First-principles data

When Hf4 Ir1 Mn3 [No. 47] is calculated with vdW-DF-cx, the net moment is 0.14 μB per atom.
We ran r2SCAN+D3(BJ) on a 2D sheet of Nb1 Te8 V3 [No. 166] (thickness of 2 layers) and found that its net moment is 0.39 μB per atom.
When Au3 Ti2 [No. 129] is calculated with PBEsol, the net moment is 0.06 μB per atom.
We ran r2SCAN on the (110) face of Fe1 Mn4 Ni4 Pt1 [No. 83] (film 9.4 angstroms in thickness) and found that its net moment is 2.31 μB per atom.
When the (110) surface of TiVAl2 [P4/mmm] (5.8 Å film) is calculated with LDA, the net moment is 0.10 μB per atom.
When the (11-20) face of Al6 Cu3 Mn1 [No. 156] (film 6.1 angstroms in thickness) is calculated with HSE12s, the net moment is 0.40 μB per atom.
When the (010) surface of M-type GdTaO4 [C2/c] (11.0 Å film) is calculated with HSE12, the net moment is 1.17 μB per atom.
When Hf4Ir3RhCo4Ga4 [P-43m] is calculated with PBEsol, the net moment is 0.23 μB per atom.
When the (100) face of Fe1 Pt4 [No. 87] (film 6.1 angstroms in thickness) is calculated with HSE12s, the net moment is 1.09 μB per atom.
We ran PBEsol on the (100) face of Ca1 Fe1 Mn1 Si2 [No. 119] (film 5.8 angstroms in thickness) and found that its net moment is 0.77 μB per atom.
We ran PBEsol on the (101) face of Al2 Fe1 Rh3 [No. 123] (film 8.4 angstroms in thickness) and found that its net moment is 0.71 μB per atom.
When the (11-20) face of Co1 Mn3 Si2 V2 [No. 160] (film 5.9 angstroms in thickness) is calculated with r2SCAN (remark: doubtful), the net moment is 0.57 μB per atom.
We ran HISS on the (10-10) surface of MoBiF6 [R-3] (4.9 Å film) and found that its net moment is 0.38 μB per atom.
We ran r2SCAN on the (110) face of Ga1 Mn1 Si1 [No. 139] (film 8.3 angstroms in thickness) (remark: doubtful) and found that its net moment is 0.46 μB per atom.
When Fe2 Ni5 Pd2 [No. 12] is calculated with PBEsol, the net moment is 1.06 μB per atom.
We ran rVV10 on Fe2 Ga2 S5 [No. 164] (remark: not the ground state) and found that its net moment is 0.80 μB per atom.
When the (100) face of La3 Mn2 N5 [No. 71] (film 3.6 angstroms in thickness) is calculated with r2SCAN (remark: not the ground state), the net moment is 0.80 μB per atom.
We ran HLE17 on Cd1 Gd1 Pd2 [No. 225] and found that its net moment is 1.75 μB per atom.
We ran r2SCAN on the (110) face of Fe1 Pd2 Zn1 [No. 123] (film 5.9 angstroms in thickness) and found that its net moment is 0.91 μB per atom.
We ran WC on Cu3 Fe2 Ni3 Pt2 [No. 6] and found that its net moment is 0.72 μB per atom.
We ran BEEF-vdW on the (110) face of I3 In1 Mn1 [No. 12] (film 8.5 angstroms in thickness) (remark: not the ground state) and found that its net moment is 1.00 μB per atom.
We ran PBEsol on the (11-20) surface of Co3Zn [P-6m2] (6.3 Å film) and found that its net moment is 1.19 μB per atom.
When the (110) face of Co1 Cr2 Te4 [No. 12] (film 11.2 angstroms in thickness) is calculated with HSE12, the net moment is 1.04 μB per atom.
When Hf5 Mn1 Sb2 [No. 140] is calculated with r2SCAN, the net moment is 0.18 μB per atom.